DFT results

crystal, case, method, remark, log10 of the uptake rate on hydroxylated Si over that on HfO2 (250 °C)
"Si(100)-(2×1), with one OH and one H on each dimer, and every OH on the same side of the row versus amorphous HfO2 with 6.7 OH per nm²", "initial uptake of MoO2Cl2 after the inhibitor butanethiol (100 Pa; a layer with a one-molecule gap in each cell wherever it stays), precursor at 10 Pa", transition-state theory on optB88-vdW//r²SCAN+rVV10 (no better than guessing on published processes), "r2SCAN+rVV10 missed its lab check on sticking probabilities; first steps on ideal surfaces, not a film's selectivity; one patch of a glass that a learned potential made; this approach missed its lab check on selectivity", -2.4